Within DD-PBE0 on HSE06 geometries, an interstitial W atom (W_i) in diamond cubic Si (charge +1, spin 1/2, about C3v symmetry, nucleus: Si with 4 Si at 2.35 to 2.36 Å, 6.09 Å from the atom with the most spin, mean of 6 alike) (remark: sensitive to the k-mesh; the isotropic part lacks core polarization) is found to have an isotropic ²⁹Si hyperfine coupling a of -4.16 MHz and an axial ²⁹Si hyperfine coupling b (A∥ = a + 2b) of -0.62 MHz.